{"formula": "aqueous H2O2 oxidation, with HCl participating, of the Ge–Si bond in a cluster mimicking SiGe (GeH(SiH3)(OH)-SiH3)", "case": "3 further explicit waters, etchant at 1 mol/L, its parts already together, multistep oxidation", "xc": "ωB97M-V/SMD//B3LYP-D4", "remark": "this method missed its lab check", "ΔEel(separated reactants → product complex) [kJ/mol]": -511.7}